{"formula": "TiSi", "sg": "Pnma", "case": "ruthenium replacing silicon (RuSi)", "xc": "DFT-r2SCAN", "Bader charge of Ru [e]": -1.68, "magnetic moment of Ru [μB]": 0, "relaxation volume [Å³]": 5.3, "shortest Ru-Si distance [Å]": 2.43, "shortest Ru-Ti distance [Å]": 2.49}